Calculated properties

DFT (PBEsol) gives TaWO$_4$ (Cmmm) a DOS within ~0.2 eV of E$_F$ of 0.509 states/eV per atom. r2SCAN meta-GGA gives LaMg$_3$ (Fm$\bar{3}$m) a DOS within ~0.2 eV of E$_F$ of 0.455 states/eV per atom and a mean Fermi velocity ⟨v$_F$⟩ of 6.092 10⁵ m/s. PW91 gives α-Sn (Fd$\bar{3}$m) (uniaxial strain ∥ [001]: -0.8%) a DOS within ~0.2 eV of E$_F$ of 0.063 states/eV per atom. DFT (PBE) gives Co$_5$Pt$_3$Ni$_2$ (P2/m) a DOS within ~0.2 eV of E$_F$ of 1.104 states/eV per atom, a spin polarisation near the Fermi level of -65.11 % and a max. atomic spin moment m$_s$ of 1.784 μB. r2SCAN meta-GGA gives a sheet of MoVS4 (on the lattice of HfVS4) a DOS within ~0.2 eV of E$_F$ of 0.514 states/eV per atom, a spin polarisation near the Fermi level of 93.16 % and a max. atomic spin moment m$_s$ of 1.399 μB. r2SCAN+rVV10 predicts that Al$_2$TeS (Fmmm) has a DOS within ~0.2 eV of E$_F$ of 0.103 states/eV per atom. DFT-LDA predicts that Sn$_3$C$_2$Ge (I$\bar{4}$m2) has a DOS within ~0.2 eV of E$_F$ of 0.040 states/eV per atom, a G$_{Hill}$ of 64.46 GPa, a Hill Young's modulus E$_H$ of 159.8 GPa, an elastic constant C$_{11}$ of 202.0 GPa, an elastic constant C$_{12}$ of 35.01 GPa and an elastic constant C$_{13}$ of 71.25 GPa. LDA+SOC gives fcc In a DOS within ~0.2 eV of E$_F$ of 0.462 states/eV per atom. r2SCAN+rVV10 predicts that MoFe$_2$Al (Fm$\bar{3}$m) has a DOS within ~0.2 eV of E$_F$ of 0.784 states/eV per atom, a mean Fermi velocity ⟨v$_F$⟩ of 1.915 10⁵ m/s, a spin polarisation near the Fermi level of 90.58 % and a max. atomic spin moment m$_s$ of 0.631 μB. DFT-LDA predicts that Sn$_2$InN (P6$_3$/mmc) has a DOS within ~0.2 eV of E$_F$ of 0.348 states/eV per atom. DFT-LDA predicts that AsGaSe$_2$Te (R3m) has a DOS within ~0.2 eV of E$_F$ of 0.173 states/eV per atom. DFT (PBEsol) gives AlCr2NbSe6 (R3) ((0001) biaxial strain, ε = -0.75%) a DOS within ~0.2 eV of E$_F$ of 0.324 states/eV per atom, a spin polarisation near the Fermi level of -48.69 %, a max. atomic spin moment m$_s$ of 2.652 μB, an E(ε) − E(0) of 0.949 meV/atom and a mean in-plane normal stress in the tension-positive convention of -0.991 GPa. AM05 predicts that Co$_2$Ni$_2$GeSi$_3$ (Pm) (fixed Pt$_2$Ni$_2$GeSi$_3$ cell) has a DOS within ~0.2 eV of E$_F$ of 0.420 states/eV per atom. DFT (PBEsol) gives TaRu$_3$ (Pm$\bar{3}$m) a DOS within ~0.2 eV of E$_F$ of 1.152 states/eV per atom and a mean Fermi velocity ⟨v$_F$⟩ of 4.675 10⁵ m/s. vdW-DF2 predicts that NiCoSi4 (P4/mmm) has a DOS within ~0.2 eV of E$_F$ of 0.185 states/eV per atom. DFT (PBE) gives LuCo$_3$B$_2$ (P6/mmm) (fixed LuOs$_3$B$_2$ cell) a DOS within ~0.2 eV of E$_F$ of 0.552 states/eV per atom, a spin polarisation near the Fermi level of -1.75 % and a max. atomic spin moment m$_s$ of 0.304 μB.